First-principles data

B2 C2 Co4 Dy1 La1 (space group Amm2), m/n superlattice, m = 1, n = 1 by PBEsol (remark: not the ground state) => average distance from La to its 22 nearest neighbors 3.093 Å